Calculated properties

| crystal | symmetry | case | method | result | experiment |
|---|---|---|---|---|---|
| HgTe | F-43m | - | Stillinger-Weber (force field) | longitudinal speed of sound in a polycrystal 2.759 km/s; transverse speed of sound in a polycrystal 1.335 km/s; elastic Debye temperature 138.3 K | longitudinal speed of sound = 2.76 km/s (298 K), Debye temperature = 142 K (zinc blende, from elastic constants) |
| tetragonal AlInN<sub>2</sub> | I-42d | - | DFT (PBE) | volume 13.1 Å³ per atom | - |
| cubic Zn | Fm-3m | Sn<sub>Zn</sub>, on 1 of 27 sublattice sites | DFT (PBEsol) | substitution energy 0.58 eV | - |
| rhombohedral HgCdS<sub>2</sub>(11-20) slab | R3m | film thickness 8.4 Å | DFT (PBE) | surface energy 0.25 J/m² | - |